First-principles data

crystal, symmetry, system, theory, remark, result, experimental value
clean (0001) facet of Ru, -, "RuO4 adsorbed on a full inhibitor layer of methanethiol (bound by MeSH → CH3S* + ½ H2; 6.3 per nm²), less one molecule per cell,, in-plane cell area 1.57 nm², pressure of the gas 10 Pa", transition-state theory on rev-vdW-DF2//r2SCAN+rVV10, "not checked against measurements; the inhibitors move aside, over an unknown barrier; with estimated vibrations", "log10(θ) at adsorption-desorption equilibrium for the intact molecule, 250 °C, reactions ignored 0.0", -
Sn–N bond scission by HCl(aq) in the Sn(OH)3-NHSn(OH)3 cluster model of an oxidized Sn nitride surface, -, "3 additional explicit water molecules, 1 M preassociated etchant, incoming ligand binds to the metal first", ωB97M-V/C-PCM//B3LYP-D4, "this method missed its lab check; the change with temperature is unreliable; the metal has fewer neighbors than in many solids, so may react far more easily than its film; the metal may hold too few waters; ωB97M-V's barriers on metals are below measured ones; forms with a further bridge, which can be much lower, were left out", per-bond log10 TST rate (rate in s⁻¹) for 1 M preassociated etchant at T = 80 °C 4.9, -
F occupying the oxygen site in amorphous 1:1:4 In-Ga-Zn oxide, -, "charge +1, as a fluoride ion, with F bonded to Ga at 2.05 Å, In at 2.22 Å, Zn at 2.46 Å", DFT (r2SCAN), a learned potential made the glass, highest harmonic vibrational frequency of the defect atoms (host fixed) 314 cm⁻¹; net Bader charge of that fluorine atom -0.80 e, -
thiospinel CuRh2S4, -, -, DFT (r2SCAN), -, lattice parameter a 9.805 angstrom, a = 9.72 Å (spinel)
initially clean Mo(100) after adsorption of 2.5 N atoms per nm², -, lateral cell area of 0.79 nm², r2SCAN+rVV10, from a provisional projection; r2SCAN+rVV10's magnetism here may be an artefact, "ICOHP_avg,before of retained Mo–Mo back bonds for surface Mo that ends up bonded to 1 added N -2.15 eV; final-state average ICOHP of the unbroken back bonds to Mo of surface Mo atoms having 1 added N neighbors -1.84 eV", -
amorphous SiO2 film surface with an areal OH density of 4.1/nm², -, "reaction [C4H9O3P]H* + RuO4 → [C4H9O3P]ORuO2(OH)* at a full inhibitor layer of butylphosphonic acid (bound by BuPO3H2 + OH* → PC4H10O3* + H2O; 3.4 per nm²), lateral cell area: 1.45 nm²", r2SCAN+rVV10, not checked against measurements; one patch of a glass that a learned potential made; the slab has a lower form, "TS energy relative to separated reactants 0.60 eV; ETS − EIS, with the adsorbed state as initial state (IS) 1.32 eV; ΔE_rxn (separated reactants → adsorbed products) -1.29 eV", -
Si(100)-(2×1) with the dangling bond of each dimer atom saturated by H, -, "band of the C-H stretch of CH2 bonded to C and N (the higher in wavenumber of 2 such; one mode per cell) at the reacting site after the step Si-H* + Hf(NEtMe)4 → Si-NEtMe* + HfH(NEtMe)3, lateral cell size 1.2 nm²", r2SCAN+rVV10, the product may have lower forms, average bond length for the stretching mode 1.099 angstrom; Cartesian force constant of the bonded pair projected onto the bond axis 27.8 eV/Å², -
vacuum-separated Hf0.5Zr0.5O2 (011) slab containing 8 cation planes and constructed from the non-centrosymmetric orthorhombic structure (space group Pca2_1), -, "polar axis c, Hf and Zr in alternate planes, with 1 × (O²⁻ added on the positive face and O²⁻ taken off on the negative face) per 37 Å² cell", r2SCAN+rVV10, not checked against measurements; it may have no barrier to the lower form; only metastable, "d_7,8 (cation layers numbered from the P+ surface) 1.692 angstrom", -
Au diffusion along the Σ9 (221)[1-10] symmetric tilt grain boundary in fcc Cu, -, -, RPBE, the same calculation in r2SCAN missed its lab check; may depend on the cell's width, "diffusion activation energy along [1-10], including any defect formation 0.83 eV; activation energy in the easiest direction minus the bulk value -0.74 eV; activation energy in the easiest direction minus the bulk value, plus the segregation energy -0.91 eV", -
the Si adatom on Si/Ti-terminated FeB-type TiSi(010), -, ideal cut, PBEsol + transition-state theory with r2SCAN vibrations, the same calculation in r2SCAN missed its lab check on pure metals' adatoms; this ideal face wouldn't be stable in equilibrium, "log10 D_defect (cm²/s) at 300 °C, ⊥ [001] -6.1", -
"Ni–Ge pair (neutral atoms, isolated)", -, "head-on impact, CM-frame energies, lowest electronic state obtained", scalar-relativistic LDA, not checked against measurements, r_min(E = 1000 eV) 0.553 angstrom; r_min(E = 3000 eV) 0.3888 angstrom, -
Be on Ta's site in amorphous Ta2N, -, mean over sites, DFT (r2SCAN), not checked against measurements; a learned potential made the glass; only 2 sites gave a value; sites were chosen for an easy hop of the host's atom, "defect-pair binding energy with a neighbouring V_Ta (positive: attractive, negative: repulsive) 0.49 eV; Ea(vacancy hop) − Ea(Ta self-hop), from barrier difference minus vacancy binding -0.52 eV", -
4H-silicon carbide, -, "antisite Si on the C sublattice next to H at an interstitial site, 4H polytype, charge 0, spin 1/2, on the hexagonal site of C, about Cs symmetry, nucleus: Si with 1 H at 1.66 Å and 4 Si at 2.15 to 2.19 Å, part of the defect, 1.66 Å from the atom with the most spin", PBEsol on HSE06 geometries, this charge is never the stable one, spin density integrated over the atom's Voronoi cell 0.126 electrons, -
Ta(110) whose terrace holds 3.3 Cl atoms per nm², -, "etch step *TaCl3 + *Cl → TaCl4(g) (the Ta is an adatom, and takes Cl from the terrace), lateral cell area of 1.23 nm²", r2SCAN+rVV10, the open-shell product is less sure, zero-point correction to the reaction energy to the separated products -0.03 eV, -
lone aluminum adatom at an A step on Al(111) whose edge has germanium in every second site, -, -, transition-state theory on RPBE with r2SCAN+rVV10's prefactor, "the same calculation in r2SCAN+rVV10 missed its lab check on barriers; the adatom is metastable, as it's lower once it enters or rearranges the surface; the added element's arrangement is assumed; only a scale, as the barrier is under 3 kT", per-path rate constant for adatom hopping on the terrace at 25 °C 5.7e+11 s⁻¹; per-path rate constant for adatom hopping on the terrace at 100 °C 7.9e+11 s⁻¹; per-path rate constant for adatom hopping on the terrace at 250 °C 1.2e+12 s⁻¹; per-path rate constant for adatom hopping on the terrace at 400 °C 1.4e+12 s⁻¹, -
(112)-oriented copper dialuminide surface, #140, "outer planes as cut: Al/Al2Cu2/Al/Al at depths of 0.0/0.7/1.3/2.1 Å, axes: 6.0 × 6.0 × 4.9 Å", optB88-vdW//rev-vdW-DF2, not checked against measurements, E_vac − EF 4.5 eV, -
amorphous InGaZnO4 generated with a cooling rate of 3 K/ps, -, "O atom (bonded to 2 In and 1 Ga; 3.13 Å from the defect) at an O vacancy (charge 0; the missing O was bonded to 1 Ga and 3 Zn; nearest metals Ga at 1.6 Å, Zn at 1.8 Å, Zn at 1.8 Å, Zn at 3.1 Å and Ga at 3.4 Å)", LAK on r2SCAN geometries, such values missed their lab check; a learned potential made the glass, oxygen-17 quadrupolar coupling C_Q 3.71 MHz, -
"amorphous multicomponent oxide with In, Ga and Zn cations in a mole ratio of 4:2:3", -, "O atom (bonded to 3 In; 2.57 Å from the defect) at interstitial H (charge -1; as a hydroxyl; nearest metals In at 2.3 Å, In at 2.5 Å, Zn at 2.5 Å, In at 2.6 Å and In at 2.8 Å)", DFT (r2SCAN), "not checked against measurements; a learned potential made the glass; metals trap two of the electrons, and in HSE06 such forms are almost never as stable as charge +1; without the cell's charged background, about 0.2 eV higher per unit of positive charge; with the core hole its sign may differ", initial-state O 1s binding energy relative to the average for oxygen in the defect-free film -0.20 eV; initial-state chemical shift of the O 1s XPS binding energy from the same atom's defect-free value -0.04 eV, -
reaction Ir(acac)(CO)2* → Ir(acac)(CO)* + CO* on Ir(111), -, acac: acetylacetonate, optB88-vdW//rev-vdW-DF2, the same calculation in rev-vdW-DF2 missed its lab check, "forward barrier Ea,fwd, referenced to the adsorbed reactant 0.45 eV; TS energy vs. gas-phase reactant -2.55 eV", -
Ir_4 on graphene, -, not reacted with the substrate, rev-vdW-DF2, the same calculation in r2SCAN+rVV10 missed its lab check, energy of the heaped or upright form less the flat-lying form -0.85 eV, -
gas-phase dissociation TiCpMe3 → TiMe3 + Cp, -, -, PBE0-D3(BJ)//ωB97X-D3(BJ), not checked against measurements, dissociation energy at 0 K 3.66 eV, -
Al6Re, Cmcm, interstitial N, RPBE + defect scattering theory, "not checked against measurements; only the initial slope, as a whole at.% may add far less", isotropic average of the dilute-limit defect resistivity per at.% 46.1 μΩ cm per at.%, -
gaseous BPh3, -, -, PBE0-D3(BJ), -, B-L bond length (L bound through C) 1.558 angstrom; IAO partial charge of the central B atom 0.25 e; atoms-in-molecules (AIM) charge of the central B atom 2.01 e, -
inward diffusion of B at the Rh(111) surface, -, "1.8 B atoms/nm², from its most stable site on the surface to that up to 2.15 Å deep", r2SCAN+rVV10 + harmonic transition-state theory on rescaled rev-vdW-DF2 geometries and vibrations, not checked against measurements; the slab may have a lower magnetic state, log₁₀[k(200 °C)/s⁻¹] -1.1; log₁₀[k(300 °C)/s⁻¹] 1.4; log₁₀[k(400 °C)/s⁻¹] 3.1, -